We ran GGA-PBEsol on Al at the Σ13(510)[001] symmetric tilt GB in bcc Mo (segregant areal density 1.32 nm^-2) (remark: the same calculation in r2SCAN missed its lab check) and found that its ΔE_seg of the lowest-energy segregation site vs. the most stable bulk Mo site (negative = favourable) is -0.25 eV.